First-principles data

## bare Mo(110) surface versus an amorphous Si3N4 surface with 4.3 NH2 per nm² and 4.3 NH per nm², initial uptake of Mo(CO)6 after the inhibitor benzotriazole (100 Pa; a full layer wherever it stays), partial pressure of the precursor: 10 Pa
transition-state theory on r²SCAN+rVV10 (no better than guessing on published processes) results
remark: this method missed its lab check on sticking probabilities; first steps on ideal surfaces, not a film's selectivity; one patch of a glass that a learned potential made; the slab has a lower form; this approach missed its lab check on selectivity; uptake on Mo(110) is rough
log10 of the uptake rate on Mo(110) over that on Si3N4 (150 °C): 18.2
log10 of the uptake rate on Mo(110) over that on Si3N4 (250 °C): 15.5